Simulation summary

Formula, Symmetry, Method, Result, measured
AgCd2GaS4, I-42m, r2SCAN, gap slope with pressure 39.1 meV/GPa; theoretical gap slope with log volume -2.49 eV; theoretical least direct gap slope with log volume -2.49 eV; hydrostatic bulk modulus 63.7 GPa, -
AuGa5Te8, C2, r²SCAN+rVV10, gap slope with pressure 12.3 meV/GPa; theoretical gap slope with log volume -0.46 eV; theoretical least direct gap slope with log volume -0.46 eV; hydrostatic bulk modulus 37.2 GPa, -
YScSe3, Cmcm, r2SCAN, gap slope with pressure -33.2 meV/GPa; theoretical gap slope with log volume 2.48 eV; theoretical least direct gap slope with log volume 1.51 eV; hydrostatic bulk modulus 74.7 GPa, -
NiV2(PO4)3, P-1, r²SCAN+U, gap slope with pressure -15.8 meV/GPa; theoretical gap slope with log volume 2.36 eV; theoretical least direct gap slope with log volume 2.36 eV; log moment slope with log volume 0.10; hydrostatic bulk modulus 149 GPa, -
BaPdF5, P-1, r2SCAN, gap slope with pressure -29.4 meV/GPa; theoretical gap slope with log volume 1.27 eV; theoretical least direct gap slope with log volume 0.66 eV; hydrostatic bulk modulus 43.3 GPa, -
ZnWF6, R-3, r²SCAN+U, gap slope with pressure -34.6 meV/GPa; theoretical gap slope with log volume 0.83 eV; theoretical least direct gap slope with log volume 0.49 eV; log moment slope with log volume 0.00; hydrostatic bulk modulus 23.9 GPa, -
C16H16BLiO20, I-4, r²SCAN+rVV10, gap slope with pressure 2.2 meV/GPa; theoretical gap slope with log volume -0.03 eV; theoretical least direct gap slope with log volume -0.06 eV; hydrostatic bulk modulus 11.8 GPa, -
Ba2AlSbSe5, Cmc2_1, r²SCAN+rVV10, gap slope with pressure -23.0 meV/GPa; theoretical gap slope with log volume 0.94 eV; theoretical least direct gap slope with log volume 0.07 eV; hydrostatic bulk modulus 40.9 GPa, -
Co2Mn3O8, Pmn2_1, r²SCAN+U, gap slope with pressure 6.3 meV/GPa; theoretical gap slope with log volume -1.01 eV; theoretical least direct gap slope with log volume -1.07 eV; log moment slope with log volume 0.35; hydrostatic bulk modulus 161 GPa, -
CaMgMnF6, P-31c, r²SCAN+U, gap slope with pressure -15.5 meV/GPa; theoretical gap slope with log volume 1.22 eV; theoretical least direct gap slope with log volume 1.25 eV; log moment slope with log volume 0.00; hydrostatic bulk modulus 78.6 GPa, -
SrGa2SiO6, C2/c, r2SCAN, gap slope with pressure 18.3 meV/GPa; theoretical gap slope with log volume -1.28 eV; theoretical least direct gap slope with log volume -1.64 eV; hydrostatic bulk modulus 70.3 GPa, -
Ag3Zn2F8, C2/m, r2SCAN, gap slope with pressure -29.4 meV/GPa; theoretical gap slope with log volume 0.35 eV; theoretical least direct gap slope with log volume 0.39 eV; log moment slope with log volume 0.03; hydrostatic bulk modulus 12.0 GPa, -
ordered Hf0.5Zr0.5O2, Cmmm, r2SCAN, gap slope with pressure 17.7 meV/GPa; theoretical gap slope with log volume -3.83 eV; theoretical least direct gap slope with log volume -3.75 eV; hydrostatic bulk modulus 216 GPa, -
C11H11CdN3O8, P-1, r²SCAN+rVV10, gap slope with pressure -164 meV/GPa; theoretical gap slope with log volume 2.60 eV; theoretical least direct gap slope with log volume 2.56 eV; hydrostatic bulk modulus 15.9 GPa, -
C12H10Cl2HgN4, P-1, r²SCAN+rVV10, gap slope with pressure -154 meV/GPa; theoretical gap slope with log volume 2.14 eV; theoretical least direct gap slope with log volume 1.82 eV; hydrostatic bulk modulus 13.9 GPa, -
Ba2WO5, Pnma, r2SCAN, gap slope with pressure 5.8 meV/GPa; theoretical gap slope with log volume -0.52 eV; theoretical least direct gap slope with log volume -0.85 eV; hydrostatic bulk modulus 89.1 GPa, -
BaHgGeS4, Ama2, r²SCAN+rVV10, gap slope with pressure -36.7 meV/GPa; theoretical gap slope with log volume 1.37 eV; theoretical least direct gap slope with log volume 1.37 eV; hydrostatic bulk modulus 37.2 GPa, -
Cd3TeO6, R-3, r2SCAN, gap slope with pressure 39.3 meV/GPa; theoretical gap slope with log volume -4.95 eV; theoretical least direct gap slope with log volume -3.79 eV; hydrostatic bulk modulus 126 GPa, -
3R-WS2, R3m, r²SCAN+rVV10, gap slope with pressure -97.9 meV/GPa; theoretical gap slope with log volume 3.85 eV; theoretical least direct gap slope with log volume -1.05 eV; hydrostatic bulk modulus 39.3 GPa, WS2 (P63/mmc): bulk modulus 61 GPa
InAlMoO6, P4_2nm, r2SCAN, gap slope with pressure 4.4 meV/GPa; theoretical gap slope with log volume -0.92 eV; theoretical least direct gap slope with log volume -0.92 eV; hydrostatic bulk modulus 210 GPa, -
SrAg(SeO3)2, C2/c, r2SCAN, gap slope with pressure 4.6 meV/GPa; theoretical gap slope with log volume -0.19 eV; theoretical least direct gap slope with log volume -0.31 eV; log moment slope with log volume -0.04; hydrostatic bulk modulus 41.6 GPa, -
BaTeF6, P2_1/c, r2SCAN, gap slope with pressure -62.8 meV/GPa; theoretical gap slope with log volume 2.12 eV; theoretical least direct gap slope with log volume 2.12 eV; hydrostatic bulk modulus 33.8 GPa, -
Na3CaB5O10, P-1, r2SCAN, gap slope with pressure 96.9 meV/GPa; theoretical gap slope with log volume -4.01 eV; theoretical least direct gap slope with log volume -4.34 eV; hydrostatic bulk modulus 41.4 GPa, -
C13H9BF2N2S, Cc, r²SCAN+rVV10, gap slope with pressure -74.1 meV/GPa; theoretical gap slope with log volume 0.78 eV; theoretical least direct gap slope with log volume 0.83 eV; hydrostatic bulk modulus 10.6 GPa, -
La2CuS4, P2_1/c, r2SCAN, gap slope with pressure -18.3 meV/GPa; theoretical gap slope with log volume 1.16 eV; theoretical least direct gap slope with log volume 1.33 eV; hydrostatic bulk modulus 63.7 GPa, -
HgGa4P4Se, R3m, r2SCAN, gap slope with pressure 72.6 meV/GPa; theoretical gap slope with log volume -5.73 eV; theoretical least direct gap slope with log volume -5.73 eV; hydrostatic bulk modulus 78.9 GPa, -
C4H18B10N2, C2/c, r²SCAN+rVV10, gap slope with pressure -48.4 meV/GPa; theoretical gap slope with log volume 0.63 eV; theoretical least direct gap slope with log volume 0.55 eV; hydrostatic bulk modulus 13.0 GPa, -
BaBi2O6, Fddd, r2SCAN, gap slope with pressure 54.5 meV/GPa; theoretical gap slope with log volume -4.50 eV; theoretical least direct gap slope with log volume -4.50 eV; hydrostatic bulk modulus 82.5 GPa, -
GaHCl2, C2/c, r²SCAN+rVV10, gap slope with pressure -219 meV/GPa; theoretical gap slope with log volume 1.95 eV; theoretical least direct gap slope with log volume 1.64 eV; hydrostatic bulk modulus 8.9 GPa, -
Nb3BrCl7, Cm, r²SCAN+rVV10, gap slope with pressure -19.4 meV/GPa; theoretical gap slope with log volume 0.46 eV; theoretical least direct gap slope with log volume 0.04 eV; log moment slope with log volume 0.07; hydrostatic bulk modulus 23.6 GPa, -
C12H10Cl2HgN4O2, P2/c, r²SCAN+rVV10, gap slope with pressure -92.4 meV/GPa; theoretical gap slope with log volume 1.51 eV; theoretical least direct gap slope with log volume 1.51 eV; hydrostatic bulk modulus 16.4 GPa, -
Ba2MnTeSe2, Pnma, r²SCAN+rVV10, gap slope with pressure -61.7 meV/GPa; theoretical gap slope with log volume 2.43 eV; theoretical least direct gap slope with log volume 2.43 eV; log moment slope with log volume 0.10; hydrostatic bulk modulus 39.4 GPa, -